DFT results

At the PBEsol level, neutral antisite tin on the zinc sublattice (SnZn) in BaCaZn2Sn2 in P-3m1 (24-atom cell) (remark: doubtful: it relaxed to a cell whose proportions differ from the given one's by over 8%) shows an average DOS within approximately ±0.4 eV of the Fermi level of 0.352 states/eV per atom.
At the MS-PBEl level, Pb substituting for Pd in FePtPdCu in I-4m2 (1 in 8) shows an average DOS within approximately ±0.4 eV of the Fermi level of 0.472 states/eV per atom, a spin polarisation of the electronic states near the Fermi level of -41.44 % and a largest atomic spin magnetic moment of 3.332 μ_B.
According to r2SCAN, a neutral zirconium-site vacancy (VZr) (next to 6 Se) in ZrPtSe2Te2 in P3m1 (36-atom cell) has an average DOS within approximately ±0.4 eV of the Fermi level of 0.321 states/eV per atom.
According to LDA, a manganese-on-platinum substitution (MnPt) in NiAs-type PtSn in P63/mmc (25% Mn) has an average DOS within approximately ±0.4 eV of the Fermi level of 0.489 states/eV per atom, a spin polarisation of the electronic states near the Fermi level of -19.84 %, a total spin moment per cell of 2.819 μ_B and a largest atomic spin magnetic moment of 2.778 μ_B.
According to HSE03+SOC, a vanadium-on-chromium substitution (site 1 of 2) in chrome carbide in Cmcm (1 in 18) has an average DOS within approximately ±0.4 eV of the Fermi level of 0.550 states/eV per atom.
According to PBEsol, a selenium-on-tellurium substitution (SeTe) (site 3 of 3) in Y8Sb3Te4 in C2/m (1 in 8) has an average DOS within approximately ±0.4 eV of the Fermi level of 0.462 states/eV per atom.
At the PBEsol level, a fluorine-on-nitrogen substitution (FN) in NbMoN2 in P63/mmc (6.25% F) (remark: doubtful: the cells may differ in a second way, such as a distortion that only some of them made, so their differences needn't come from the stated change) shows an average DOS within approximately ±0.4 eV of the Fermi level of 0.306 states/eV per atom.
According to MS-PBEl, Sr6AuN in C2/m has an average DOS within approximately ±0.4 eV of the Fermi level of 0.747 states/eV per atom.
At the r2SCAN level, monoclinic cobalt monogermanide in C2/m shows an average DOS within approximately ±0.4 eV of the Fermi level of 0.604 states/eV per atom.
At the HSEsol level, a scandium-on-titanium substitution (ScTi) in TiWCoPt in Pmmm (1 in 8) shows an average DOS within approximately ±0.4 eV of the Fermi level of 0.622 states/eV per atom.
Experiment gives MnPd2In (Fm-3m) an ordered moment of 4.3 μB (cubic, for Mn, 4.2 K). At the r2SCAN level, Heusler MnPd2In shows an average DOS within approximately ±0.4 eV of the Fermi level of 0.415 states/eV per atom, a spin polarisation of the electronic states near the Fermi level of -16.95 % and a largest atomic spin magnetic moment of 4.304 μ_B.
At the PBEsol level, a gallium-on-antimony substitution (GaSb) in Sc4Ge2Sb in I-42d (1 in 4) shows an average DOS within approximately ±0.4 eV of the Fermi level of 0.685 states/eV per atom.
According to MS-B86bl, an oxygen-on-nitrogen substitution (ON) in Hf3ZrCN3 in Pm-3m (1 in 12) has an average DOS within approximately ±0.4 eV of the Fermi level of 0.270 states/eV per atom.
At the r2SCAN level, discandium carbide in P-3m1 shows an average DOS within approximately ±0.4 eV of the Fermi level of 0.741 states/eV per atom.
At the PBEsol level, Sr substituting for La in LaPt2B in P3212 (1 in 9) shows an average DOS within approximately ±0.4 eV of the Fermi level of 0.314 states/eV per atom.
At the r2SCAN level, Ta2CoNi5Al4 in I4/mmm (remark: doubtful: the average over energy may be far from the value at the Fermi level itself, and can even change the other way) shows an average DOS within approximately ±0.4 eV of the Fermi level of 0.663 states/eV per atom.